When CuSrBaO2Te (space group P4mm) (1:1 superlattice) is calculated with GGA-PBE, the N(E) within ~0.4 eV of EF is 0.293 states/eV per atom.
We ran TPSS on ZrMoN2 (space group P-6m2) and found that its N(E) within ~0.4 eV of EF is 0.279 states/eV per atom.
We ran GGA-PBEsol on AuAg (space group P4/nmm) (4:4 superlattice) (remark: doubtful: the k-mesh, or the interpolation on it, may be too coarse) and found that its N(E) within ~0.4 eV of EF is 0.287 states/eV per atom.
When WCrN2 (space group P63/mmc) is calculated with GGA-PBEsol, the N(E) within ~0.4 eV of EF is 0.608 states/eV per atom.